First-principles data

formula & case & theory & remark & smallest-magnitude principal value of the ⁹¹Zr hyperfine tensor [MHz] & intermediate-magnitude principal value of the ⁹¹Zr hyperfine tensor [MHz] & ⁹¹Zr principal hyperfine coupling constant of largest magnitude [MHz] \\
\hline
monoclinic zirconium dioxide & Zr-site Ca, charge -1, spin 1/2, about C1 symmetry, nucleus: Zr with 7 O at 2.03 to 2.31 Å, 4.55 Å from the atom with the most spin & HSE06 hybrid DFT & this charge is never the stable one; the isotropic part is numerically unsure by about 3 MHz; the isotropic part lacks core polarization & -0.19 & -0.22 & -1.36 \\